First-principles data

monoclinic hafnium oxide, W interstitial | DD-RSH-CAM | W–O nearest-neighbour bond length for charge +6 1.86 Å | W–O nearest-neighbour bond length for charge +5 1.89 Å | W–O nearest-neighbour bond length for charge +4 1.85 Å | W–O nearest-neighbour bond length for charge +3 2.04 Å | W–O nearest-neighbour bond length for charge +2 2.05 Å | W–O nearest-neighbour bond length for charge +1 2.08 Å
ZnInGaO4 (indium gallium zinc oxide) (R3m, no. 160), W interstitial | r2SCAN (remark: the guest may have taken a host atom's site; this charge state isn't settled) | W–O nearest-neighbour bond length for charge +6 1.81 Å | W–O nearest-neighbour bond length for charge +5 1.82 Å | W–O nearest-neighbour bond length for charge +4 1.85 Å
ordered Hf0.5Zr0.5O2 (P-1, no. 2), W interstitial, alloy with ordered site occupancies | r2SCAN (remark: this charge state isn't settled) | W–O nearest-neighbour bond length for charge +4 1.97 Å